DFT results

intermetallic Ta<sub>2</sub>FeCo<sub>9</sub> [#123] was studied in DFT (r2SCAN), where its interband contribution to ε<sub>2</sub> at 0.5 eV equals 49, its interband contribution to ε<sub>2</sub> at 0.75 eV equals 48, its interband contribution to ε<sub>2</sub> at 1 eV equals 41, its interband contribution to ε<sub>2</sub> at 1.25 eV equals 47, its interband contribution to ε<sub>2</sub> at 1.5 eV equals 45 and its interband contribution to ε<sub>2</sub> at 2 eV equals 39.